DFT results

We ran DFT (r2SCAN) on a (111)-oriented surface of In28Ga3BO48 (P-1, #2) and found that its surface energy γ is 0.9 J m⁻².